Computed values

Compound  Case  Method  Remark  Result
amorphous In-Ga-Zn oxide (In:Ga:Zn = 1:3:2)  Zn atom (bonded to 5 O; 3.31 Å from the defect) at an O vacancy (charge +2; the missing O was bonded to 1 In and 3 Ga; nearest metals Ga at 2.2 Å, In at 2.3 Å, Ga at 2.5 Å, Ga at 2.6 Å and Ga at 3.0 Å)  LAK on r²SCAN geometries  such values missed their lab check; a learned potential made the glass  ⁶⁷Zn quadrupole coupling constant (C_Q) -18.7 MHz
the reaction MoCp(CO)2(NO)* + O* → MoCp(CO)(NO)* + CO2* on Mo(321)  -  rev-vdW-DF2  this method missed its lab check; only an estimate, as no saddle converged; further bonds break past the saddle  activation barrier from reactants adsorbed at infinite separation 2.52 eV